Calculated properties

NbF5 in I4/m, lattice parameters set to BiF5 values by PBE+D3(BJ) => G_VRH 10.89 GPa, E_Hill 24.56 GPa, stiffness matrix element C11 9.69 GPa, stiffness matrix element C12 5.05 GPa, stiffness matrix element C13 -3.23 GPa
C15 HfZn2 in Fd-3m by DFT (r2SCAN) => VRH Poisson's ratio 0.267, polycrystalline longitudinal sound velocity 4.470 km s⁻¹, transverse elastic wave velocity in the polycrystal 2.519 km s⁻¹, Debye characteristic temperature from elastic data 330.5 K; vs expt.: Debye temperature 289 K (cubic Laves phase, MgCu2 type, polycrystal, calorimetric, at 0 K, zero field)
Bi3SbTe6, nanosheet by PW91 => electron affinity (EA) 4.3 eV
RuO4 in C2/c, at p = 4 GPa by DFT-LDA => electron effective mass 1.70 mₑ